Formula	Space group	Case	Theory	Remark	Result
polar orthorhombic Hf0.5Zr0.5O2 (space group 29) with cation-site Ba at 6.25% and compensating O vacancies on 3.12% of the O sublattice	-	zero stress, one Hf15Zr15Ba2O62 SQS supercell, coherent switching, oxygen moving across the cation planes, Pbcm pathway	DFT-r2SCAN	not checked against measurements	ferroelectric switching barrier 133.8 meV per formula unit; ΔE(reversed − initial), same dopant site occupancy 0.2 meV per formula unit; switched charge density along c divided by two (Ps) 61.7 μC cm⁻²
TiN(111)/HfO2(001)/TiN(111) heterostructure with HfO2 in the monoclinic phase	-	Ti atom (bonded to 3 O at 2.02 to 2.33 Å and 3 N at 2.07 to 2.10 Å; in the electrode's outer plane) in a stack	r2SCAN ΔSCF	atoms' shifts narrowly missed their lab check; one small model of the interface	Ti 2p3/2 binding energy relative to the Fermi level, calibrated to one measured line 455.04 eV; ΔEB(Ti 2p) relative to the mean line inside the electrode -0.17 eV
SiH3F(ads) → SiH2F(ads) + H(ads) on Si-terminated RhSi(011) (MnP type, axes b < a < c)	-	-	rev-vdW-DF2	this method missed its lab check; no saddle was found on the path	energy of the highest point on the proposed path relative to the adsorbed reactant 0.29 eV; E_max of the proposed path vs. gas-phase reactant -0.38 eV
NH2/H-terminated Si(100)-(2×1) (one of each per dimer, all NH2 on the same side of the dimer row)	-	band of the rock of NH2 bonded to Si (mixed with the rock of CH3 bonded to Si; 2 modes per cell) at the reacting site after the step N-H* + SiMe3(NMe2) → N-SiMe3* + HNMe2, cell covering 1.2 square nanometres	rev-vdW-DF2	the product may have lower forms	harmonic freq. (intensity-weighted avg.) 840 1/cm
wurtzite ZnO	P63mc	Sn on Zn's site next to a vacancy of Zn, charge +1, spin 1/2, about C1 symmetry, nucleus: Zn with 4 O at 1.94 to 2.00 Å, 2.0 Å from the atom with the most spin	DFT-HSE06	-	⁶⁷Zn electric quadrupole coupling e²qQ/h 15.9 MHz; asymmetry parameter η 0.25; Voronoi spin population of the atom 0.006 electrons; site-projected net spin of s character (PAW sphere) -0.005 electrons; p-orbital spin population in the atom's PAW sphere -0.006 electrons; d contribution to the site's PAW-sphere spin magnetisation 0.017 electrons
adsorbed CC(O)CHC(C)O on Rh(211) with preadsorbed O at 5.6 atoms/nm²	-	1.07 nm² of surface per periodic cell	rev-vdW-DF2	the layer rearranges into a higher form than its reference, and a lower one may exist; the search may have missed a lower arrangement of the layer	shortest C-Rh distance (adsorbate C, surface Rh) 1.96 Å; shortest O-Rh distance (adsorbate O, surface Rh) 2.07 Å; longest C–C bond in the adsorbed species 1.51 Å; maximum C-O bond length within the adsorbate 1.30 Å; d_C–H of the adsorbed species 1.09 Å
the fifth transition state in the aqueous cleavage of the Si-N bond of Si(NH2)2F-NHSiH3 (a cluster model of silicon nitride) by HF2⁻	-	4 further explicit waters, etchant at 1 mol/L, associative path; at this point: H transfer	ωB97M-V/SMD//B3LYP-D4	-	Si–N(leaving group) Wiberg bond index 0.38; partial charge on the central Si from IAO population analysis 1.85 e; IAO charge on the leaving N -0.92 e
Zr solute atom at the [1-10]-axis Σ11 symmetric tilt CSL boundary on the (113) plane of fcc Cu	-	solute swapped for a Cu atom 1.2 Å from the plane of the boundary, one per 0.85 nm² of boundary area	DFT-r2SCAN	this method missed its lab check	E_seg relative to a substitutional site in bulk Cu (negative if bound) -0.29 eV
clean Co(0001) surface	-	MoO2Cl2 adsorbed on a full inhibitor layer of 3-hexyne (bound by hexyne → C6H9* + ½ H2; 3.4 per nm²), less one molecule per cell,, cell footprint 1.47 nm²	rev-vdW-DF2//r2SCAN+rVV10	not checked against measurements; the reference layer relaxed to a lower form	E_ads of the molecule (negative = bound) -2.31 eV
bare TiC(100)	-	etch step XeF2(g) → 2 F (each on 1 Ti) + Xe (on 1 Ti) (XeF2 breaking its Xe-F bond), 1.21 nm² cell	rev-vdW-DF2//r2SCAN+rVV10	not checked against measurements	reaction energy ΔEr from the isolated reactants to the product -4.80 eV
initially bare a-HfO2 after replacement of 7.5 O/nm² with F (2 F per O replaced)	-	removal of one surface atom as HfF4(g), simulation cell with a 1.20 nm² cross-section parallel to the surface	HSE06//r2SCAN+rVV10	not checked against measurements; a rebuilt layer, which a real surface needn't reach; an upper bound; one patch of a glass that a learned potential made; the slab may be too thin	removal energy of the most easily removed site found, with surface species providing any ligands 2.28 eV
InP:Si (F-43m, [Si] = 1.2×10²¹ cm⁻³, 6.25% of the P sublattice)	-	without spin-orbit coupling, r2SCAN+rVV10 cell size and shape kept as before doping, periodically spaced neutral dopants	TASK on r2SCAN geometries	not checked against measurements	depth of the Fermi level below the VBM 0.234 eV; E_CBM − EF 1.966 eV
monolayer H-MoTe2 on a polar monolayer of CuInP2S6	-	√3×√3 on 1×1 cells, rotated by 30°, the polar layer strained to fit, as the polar layer's dipole switches from away from H-MoTe2 to toward it	optB86b-vdW	not checked against measurements	(E_final − E_initial)/A -1.45 meV Å⁻²; change in electrostatic potential difference (top vacuum minus bottom vacuum) 0.901 V; change in the valence band offset (H-MoTe2's edge minus the polar layer's) -0.393 eV; change in the conduction band offset (H-MoTe2's edge minus the polar layer's) -0.545 eV; change in the mean electrostatic potential at H-MoTe2's atoms relative to the polar layer's 0.489 V
zincblende SiGe	No. 216	Hf-on-Si substitution, ordered phase of the alloy, minimum-energy defect configuration at each q	DFT-r2SCAN	not checked against measurements	isotropic elastic dipole in charge state 0 (positive for lattice expansion) 8.0 eV
tetragonal (P42/nmc) ZrO2 with Lu on 18.8% of the cation sites and compensating vacancies on 4.69% of the O sites	-	stress-free, one quasi-random Zr26Lu6O61 cell	r2SCAN+rVV10	not checked against measurements; nearer to cubic than to tetragonal	mean electronic dielectric constant 4.88
hafnium	No. 194	Al impurity	PBEsol on r2SCAN geometries	the same calculation in r2SCAN missed its lab check on differences between solutes	Q_vac (equilibrium, from the most stable site) 3.39 eV